Calculated properties

## trigonal F6LiPbRb (space group P-31c, No. 163)
r²SCAN results
hole effective mass in the ab plane: 22 m_0
hole effective mass along the c axis: 47 m_0

## triclinic Cl8Cu2MnTl (space group P-1, No. 2)
r²SCAN+U+rVV10 results
hole effective mass along a direction 18° from [101]: 1.2 m_0
hole effective mass along a direction 9° from [1−1−1]: 6.7 m_0
hole effective mass m_h* at 25° from the b* axis: 13 m_0

## orthorhombic ordered Rb0.5K0.25Li0.25Br (space group Imma, No. 74)
r²SCAN+rVV10 results
hole effective mass along the c axis: 3.2 m_0
a-axis hole effective mass: 3.3 m_0
hole effective mass along b: 3.6 m_0

## Tl3Pb2UTe6 (space group C2/m)
r²SCAN+rVV10 results
m_h* (4° from a): 0.93 m_0
hole effective mass along b: 1.1 m_0
m_h* (4° from c*): 4.5 m_0

## orthorhombic Cl4Cu2KTl (space group I222, No. 23)
r²SCAN+rVV10 results
a-axis hole effective mass: 1.4 m_0
hole effective mass along b: 1.5 m_0
hole effective mass along the c axis: 2.4 m_0

## trigonal ZrWMoO8 (zirconium tungstomolybdate) (space group P3m1, No. 156)
r²SCAN+rVV10 results
hole effective mass in the ab plane: 4.0 m_0
hole effective mass along the c axis: 5.0 m_0

## triclinic C5H5O4Cl (space group P-1, No. 2)
r²SCAN+rVV10 results
m_h* (19° from a): 4.0 m_0
hole effective mass along a direction 25° from [01−1]: 8.2 m_0
hole effective mass along a direction 23° from [011]: 21 m_0

## tetragonal Ce2O2Po (space group I4/mmm, No. 139)
r²SCAN results
hole effective mass in the ab plane: 4.7 m_0
hole effective mass along the c axis: 2.8 m_0